{"compound": "Gd3MgHO5", "space_group": "Cmc21", "method": "r2SCAN", "bulk modulus [GPa]": 121}
{"compound": "BeBCN₃", "space_group": "C222₁", "method": "r2SCAN", "bulk modulus [GPa]": 352}
{"compound": "CuAl3PN5", "space_group": "P21", "method": "r2SCAN", "bulk modulus [GPa]": 203}
{"compound": "CaMgTe₂", "space_group": "Pnma", "method": "r²SCAN+rVV10", "bulk modulus [GPa]": 45}